Calculated properties

r2SCAN gives oxygen vacancy near the a-HfO2/a-In3GaZn2O8 interface (6.6 Å into the amorphous In3GaZn2O8 from interface 2, at a site bonded to 1 Ga + 1 In + 1 Zn) (remark: one site in one model; a metastable level in HSE06; the glass itself may hold the carrier; the defect moves or rebonds away from this site; a nearby site is lower; a lower state of another sort isn't counted; not converged with the cell's size; a lower structure may be missing; the same calculation in HSE06 missed its lab check) a transition level above valence band of amorphous In3GaZn2O8 (+2/+1) of 1.12 eV.
r2SCAN predicts that an In vacancy near the interface of amorphous Al2O3 on amorphous In3GaZn2O8 (2.3 Å into the amorphous In3GaZn2O8 from interface 1) (remark: one site in one model; a metastable level in HSE06; the glass itself may hold the carrier; includes a wider rearrangement of the stack; the same calculation in HSE06 missed its lab check) has a transition level above valence band of amorphous In3GaZn2O8 (-1/-2) of 0.99 eV and a transition level above valence band of amorphous In3GaZn2O8 (-2/-3) of 0.98 eV.